orthorhombic CuSbS2(001)/orthorhombic TlI(111) heterostructure
functional: r2SCAN+rVV10 with HSE06 band edges
VBM of the film relative to the substrate: -0.164 eV
CBM of the film relative to the substrate: -0.774 eV

cubic TaN(100)/rhombohedral CaCN2(11-20) Schottky contact
functional: r2SCAN+rVV10 with HSE06 band edges
remark: this method failed a lab check: a barrier's change between two metals on one substrate
n-type barrier height: 1.31 eV
p-type barrier height: 3.55 eV

monoclinic GdTaO4(001) with a cubic K(100) overlayer
functional: r2SCAN+rVV10
minimum atom–atom distance between film and substrate: 2.71 Å
interface dipole barrier: -1.05 eV

cubic YZn(100) with a TiSi2(010) (Cmcm) overlayer
functional: r2SCAN+rVV10
ideal work of separation: 3.95 J/m2
minimum atom–atom distance between film and substrate: 2.94 Å
contact potential difference: 2.12 eV

orthorhombic CaB2O4(101) with a cubic GaN(110) overlayer
functional: r2SCAN+rVV10
ideal work of separation: 1.56 J/m2
minimum atom–atom distance between film and substrate: 1.54 Å
interface dipole barrier: 0.627 eV

cubic BaSnO3(100) with a cubic RbH(100) overlayer, fit 2
functional: r2SCAN+rVV10
ideal work of separation: 1.99 J/m2
minimum atom–atom distance between film and substrate: 1.88 Å
interface dipole barrier: -3.17 eV

cubic CeO2(111) with a rhombohedral YOF(0001) overlayer
functional: r2SCAN+rVV10
ideal work of separation: 1.53 J/m2
minimum atom–atom distance between film and substrate: 2.38 Å
interface dipole barrier: 0.488 eV

ZnC4H2O4·2H2O (space group P21/c)
functional: r2SCAN+rVV10
interfacial adhesion work W_adh with Ag(111) at the r²SCAN+rVV10 level: 0.33 J/m2
Ag(111) interface energy σ_int from r2SCAN+rVV10: 1.10 J/m2
W_ad/W_coh with Ag(111) (r²SCAN+rVV10): 0.14

hexagonal MoTe2(0001) with a monoclinic V2O5(001) overlayer
functional: r2SCAN+rVV10
ideal work of separation: 0.343 J/m2
minimum atom–atom distance between film and substrate: 3.16 Å
interface dipole barrier: 2.42 eV

BN on BiTeCl
functional: r2SCAN+rVV10
E_b: 11.9 meV/Å^2
vdW gap width: 3.34 Å
interfacial dipole step ΔV: -0.0338 eV

Pnnm CaCl2(110) on R-3m BaGeF6(11-20)
functional: r2SCAN+rVV10
ideal work of separation: 0.306 J/m2
minimum atom–atom distance between film and substrate: 2.38 Å
interface dipole barrier: 0.798 eV

hexagonal GaN(11-20)/orthorhombic NdRhO3(100) heterostructure
functional: r2SCAN+rVV10 with HSE06 band edges
remark: 4f levels left out
VBM of the film relative to the substrate: -0.270 eV
CBM of the film relative to the substrate: 0.667 eV

monolayer YOBr stacked on monolayer GeI2
functional: r2SCAN+rVV10 with HSE06 band edges
remark: this method failed a lab check: barrier for holes
VBM of the bottom layer relative to the top layer: 1.79 eV

cubic Nb(110) with a tetragonal Hf2Ge(211) overlayer
functional: r2SCAN+rVV10
ideal work of separation: 4.12 J/m2
minimum atom–atom distance between film and substrate: 2.64 Å
contact potential difference: -0.420 eV

GaN/Al0.0625Ga0.9375N heterostructure, (10−10) orientation, at the in-plane lattice constant of GaN
functional: HSE06+SOC
CBM of the second layer relative to the first layer: 0.0632 eV
computed E_g(first layer): 3.22 eV
computed E_g(second layer): 3.32 eV

cubic TiN(100)/tetragonal ThOTe(001) Schottky contact
functional: r2SCAN+rVV10 with HSE06 band edges
remark: this method failed a lab check: a barrier's change between two metals on one substrate
n-type barrier height: -0.395 eV
p-type barrier height: 0.937 eV